Simulation summary

Within PBEsol, Li2BaSnSTeSe2 (Cm) is found to have a hole effective mass mh* harmonically averaged over directions of 0.711 m_0.
Within LDA, PbSiC₂ (Pmm2) (at 2 GPa) is found to have a volume of 14 Å³ per atom.
When TiS2 (C6, P-3m1) is measured, the optical gap is 0.7 eV (298 K, Ti1+xS2, x near 0). cubic TiS₂ was studied in HSE06, where its theoretical Eg equals 0.3 eV.
Within PBEsol, Pb₂Hg₂SeTe₃ (R3̄m) is found to have an electronic density of states near the Fermi level (within about 0.2 eV) of 0.241 states/eV per atom.
Hf₅Ga₆ (Cmmm) (constrained to the Ti₅Ga₆ lattice) was studied in PBEsol, where its electronic density of states near the Fermi level (within about 0.4 eV) equals 0.426 states/eV per atom.
Within r2SCAN, Cd₈Ge (I4/mmm) is found to have an electronic density of states near the Fermi level (within about 0.2 eV) of 0.273 states/eV per atom.
In2SnN (P63/mmc) was studied in r2SCAN, where its E_form equals 0.2 eV/atom.
Within HSE06+D3(BJ), C5H5F3GaN (P21/c) is found to have a volume of 11 Å³ per atom.
LiSc2BiO6 (R3) (-1.5% biaxial strain in the (0001) plane) was studied in AM05, where its hole effective mass mh* harmonically averaged over directions equals 1.865 m_0.
Within HSE06, Ti₅CuNi₂ (P4/mmm) (remark: doubtful: it includes the strain energy of another functional's geometry) is found to have an energy per atom referenced to the I4/mmm atomic arrangement of 0.329 meV atom⁻¹.
HfTi₂Ga₄ (Immm) was studied in r2SCAN, where its frequency of the lowest Γ-point optical mode (negative values denote imaginary frequencies) equals 60.70 1/cm.
TaV₂MoO₆ (R3) was studied in MS2, where its electronic density of states near the Fermi level (within about 0.2 eV) equals 0.312 states/eV per atom, its spin polarization near the Fermi level equals -48.21 % and its maximum spin magnetic moment on a single atom equals 1.826 Bohr magnetons.
Within MACE-MPA-0 (machine-learned potential), NbMnNi₂ (I4/mmm) is found to have a modulus of rigidity (Hill average) of 71.96 GPa, a modulus of elasticity (Hill average) of 187.2 GPa, an elastic modulus C11 of 185.2 GPa, an elastic modulus C12 of 115.3 GPa, an elastic modulus C13 of 142.6 GPa and an elastic modulus C33 of 299.0 GPa.
FrNa₂LiCu₂P₂ (C2/m) (at 3 GPa) was studied in HSE06, where its absorption edge at α = 10 μm⁻¹ equals 1.852 eV, its R at 589 nm equals 34.49 %, its real part of the complex refractive index at 589 nm equals 3.599, its extinction coefficient at 589 nm equals 0.908, its real part of the complex refractive index at 193 nm equals 1.391 and its extinction coefficient at 193 nm equals 1.729.
ordered Mg₀.₅Zn₀.₅O (I4̄2d) (+1.5% equibiaxial strain in (001), other strain components zero) was studied in PBEsol, where its frequency of the lowest Γ-point optical mode (negative values denote imaginary frequencies) equals 149.9 1/cm, its orientationally averaged electronic relative permittivity εr,∞ equals 3.809 and its zero-frequency electronic refractive index (directional average) equals 1.952.
Within BEEF-vdW, Al₃P₂As (C2/m) (C2/m atomic arrangement) is found to have an E_form of -0.3 eV/atom.